* CaGe₂O₅ (Pbam, #55), Te(Ge) defect (6-fold site), on 1 of 8 sublattice sites: SevenNet-l3i5 (machine-learned potential) substitutional energy 3.26 eV